| Compound | Symmetry | Method | Maximum atom-resolved spin moment [Bohr magnetons] |
|---|---|---|---|
| RuCaO$_4$ | I4$_1$/a | r2SCAN+rVV10 | 0.905 |
| MoY$_3$O$_6$ | R-3 | r2SCAN | 2.453 |